Simulation summary

Crystal  Case  Method  Remark  Infrared intensity (per cell, field normal to the surface) [km/mol]
(101) surface of α-cristobalite SiO2 with 4.9 Q³ silanols/nm²  band of the O-H stretch of OH bonded to Hf (one mode per cell) at the reacting site after the step O-Hf(OMe)3* + H2O → O-Hf(OH)(OMe)2* + MeOH (earlier: Hf(OMe)4 monomer binds at O-H and loses OMe as MeOH), in-plane cell area of 1.6 nm²  rev-vdW-DF2  not checked against measurements; the product may have lower forms  14